Computed values

tetragonal Sr2RuAgN (strontium ruthenium silver nitride) in P4/mmm / PBEsol / atomic volume: 21.6 Å3/atom
Zr4Ag in I4/mmm / BLYP / calculated electronic band gap: 0.00 eV
tetragonal Ga5PAs4 in I-4m2, ε_biax = -0.8% in the (001) plane / DD-RSH-CAM / calculated electronic band gap: 1.66 eV [measured: GaP0.2As0.8 (alloy, F-43m): band gap = 1.67 eV (polycrystal, 1e+17 carriers per cm³, 300 K, direct, electroreflectance)]
tetragonal Cs2Ca2SbBi in P4mm / PBEsol (remark: doubtful) / hole eff. mass (directional harmonic avg.): 2.496 m_0
Zn2SiO4 in I-42m, -0.5% uniaxial strain along [001] / rigid-ion Morse (force field) / E(ε) − E(0): 0.029 meV atom⁻¹ / stress along the uniaxial loading direction (positive for tension): -0.152 GPa
cubic MgZnTl2F6 (magnesium zinc thallium fluoride) in Fm-3m / PET-MAD-S 1.6 (machine-learned potential) / atomic volume: 13.7 Å3/atom
monoclinic Pb2CdO2I2 in C2/m / LDA / compression modulus: 35 GPa
cubic Ba2ZrTiO6 (barium zirconium titanium oxide) in Fm-3m / r2SCAN+D3(BJ)-ATM (remark: without LO-TO splitting) / maximum zone-center phonon frequency (no LO-TO splitting): 787 cm⁻¹